First-principles data

PBEsol gives Sr2MoWO8 (I-4m2) a cell volume per atom of 17 A^3/atom.
BEEF-vdW predicts that BaSrMg₁₂Zn₈ (P-6m2) has a cell volume per atom of 22 A^3/atom.